Calculated properties

Within N12, Cr-site vanadium in Sc2CrIr5B2 (P4/mbm) (on 1 of 4 sublattice sites) (remark: doubtful: it includes the strain energy of another functional's geometry) is found to have a substitution energy E_sub of -1.0 eV.
Hf_Y in YRhH6 (R-3m) (on 1 of 8 sublattice sites) was studied in HSE06 hybrid DFT (remark: doubtful: it includes the strain energy of another functional's geometry), where its substitution energy E_sub equals 3.3 eV.
S substituting for O in Ba3SiO (Pnma) (1 in 8) was studied in optB86b-vdW (remark: doubtful: it includes the strain energy of another functional's geometry), where its substitution energy E_sub equals 2.0 eV.
Within GAM, Al substituting for Si in Sc3SiC (Pm-3m) (1 in 7) (remark: doubtful: it includes the strain energy of another functional's geometry) is found to have a substitution energy E_sub of -0.1 eV.
Within HSE06 hybrid DFT, Al substituting for Ga (next to 6 Ga, 6 Pd and 1 Pt) in PtPd3Ga4 (R3) (1 in 16) is found to have a substitution energy E_sub of -0.5 eV.
Within r²SCAN+rVV10, Si_Pd in L12 TiPd3 (Pm-3m) (on 1 of 24 sublattice sites) is found to have a substitution energy E_sub of 1.6 eV.
Within r2SCAN meta-GGA, Ti_Sn in Zr3SnN (Cmcm) (on 1 of 6 sublattice sites) is found to have a substitution energy E_sub of 1.6 eV.
Within r²SCAN+rVV10, Pb_Sn (site 2 of 2) in ordered Zr0.5Ti0.5SnSe4 (P3m1) (on 1 of 6 sublattice sites) is found to have a substitution energy E_sub of 1.1 eV.
Within DFT (PBEsol), Sn_Al (next to 2 As and 2 Sb) in ordered Ga0.25Al0.75As0.75Sb0.25 (Amm2) (on 1 of 12 sublattice sites) is found to have a substitution energy E_sub of 1.2 eV.
Within DFT-LDA, Br_S (site 1 of 2) in Pb7S3Se4 (C2/m) (on 1 of 9 sublattice sites) (remark: doubtful: it includes the strain energy of another functional's geometry) is found to have a substitution energy E_sub of -0.1 eV.
Ir_Pt in LaPtAuGa2 (Cmme) (on 1 of 6 sublattice sites) was studied in MACE-MPA-0 (machine-learned potential), where its substitution energy E_sub equals 0.8 eV.
Within r2SCAN meta-GGA, S substituting for P in IrPTe (Pca21) (1 in 8) is found to have a substitution energy E_sub of 1.1 eV.